compound; space group; case; functional; result; lab value
Hf3ZrTi2Au3Cu3; Cmm2, orthorhombic; -; DFT-PBEsol; lowest optical phonon at the zone centre (negative if imaginary) 51.91 cm⁻¹; -
TaRhPt2; P4/mmm, tetragonal; -; DFT-PBEsol; "lowest optical phonon at the zone centre (negative if imaginary) 96.48 cm⁻¹; resistivity from phonons at 300 K (in the basal plane) 14.10 μΩ cm; resistivity from phonons at 300 K (along c) 9.577 μΩ cm; electron-phonon coupling constant λ 0.104; electrons' mean free path at 300 K 52.76 nm"; -
rhombohedral Ni3C; -; +1% strain applied along the [11-20] axis; MACE-MPA-0 (machine-learned potential); lowest optical phonon at the zone centre (negative if imaginary) 116.8 cm⁻¹; -
SiC; P42/mnm, tetragonal; -2% strain applied along the [100] axis; DFT (r2SCAN); "lowest optical phonon at the zone centre (negative if imaginary) 151.9 cm⁻¹; mean lattice thermal conductivity at 300 K 435.7 W/(m K); lattice thermal conductivity across the c axis at 300 K 372.0 W/(m K); lattice thermal conductivity along the c axis at 300 K 563.1 W/(m K); mean lattice thermal conductivity at 300 K with a single isotope of each element 477.1 W/(m K)"; "unstrained SiC (4H, P63mc): thermal conductivity 345 W/(m K) (single crystal, along c, 300 K, semi-insulating); unstrained SiC (6H, P63mc): thermal conductivity 4.9 W/(cm K), or 490 W/(m K) (in the basal plane, 298 K); unstrained SiC (phase not stated): thermal conductivity 5 W/(cm K)"
AsTe2; C2/m, monoclinic; under +4.5% shear between [001] and [010]; DFT (r2SCAN); lowest optical phonon at the zone centre (negative if imaginary) 38.35 cm⁻¹; -
Cd3Zn3SeTe5; P3m1, trigonal; P = 1.5 GPa; PET-MAD-S 1.6 (machine-learned potential); lowest optical phonon at the zone centre (negative if imaginary) 19.59 cm⁻¹; -
Hf2PtSe4Te2; P3m1; -; rev-vdW-DF2; lowest optical phonon at the zone centre (negative if imaginary) 12.22 cm⁻¹; -
Sr2TeI2; P-3m1, trigonal; (0001) in-plane biaxial strain of +2%, no out-of-plane cell relaxation; HSE06+D3; lowest optical phonon at the zone centre (negative if imaginary) 40.83 cm⁻¹; -
PtAu3; C2/m, monoclinic; -; HISS; lowest optical phonon at the zone centre (negative if imaginary) 64.79 cm⁻¹; -
L21 TiCo2Si; -; -; DFT (r2SCAN); lowest optical phonon at the zone centre (negative if imaginary) 242.0 cm⁻¹; -
AuO2F6; P-1; -; r²SCAN+D3(BJ); lowest optical phonon at the zone centre (negative if imaginary) 76.81 cm⁻¹; -
Ge4Sn2S4TeSe; Cm, monoclinic; -1.5% (001) biaxial strain; DFT-PBEsol; lowest optical phonon at the zone centre (negative if imaginary) 24.78 cm⁻¹; -